Calculated properties

## HfB2O5 (P21/c)
vdW-DF-cx results
formation energy from the elements: -2.94 eV per atom